Task: estimate the DFT-r2SCAN result for Ti<sub>2</sub>ReIr (#225).
Answer: formation energy -0.84 eV/atom

Task: estimate the r2SCAN+rVV10 result for FeTe2 (Pa-3).
Answer: density 7.28 g/cm³, energy above competing phases 46 meV/atom, cohesive energy 3.37 eV/atom and states at Fermi level 0.56 per eV per atom
When FeTe2 (Pnnm) is measured, the cohesive energy is 3.02 eV per atom (atomization enthalpy at 298 K, from formation enthalpy). When FeTe2 (frohbergite, Pnnm) is measured, the density is 8.094 g/cm³ (X-ray).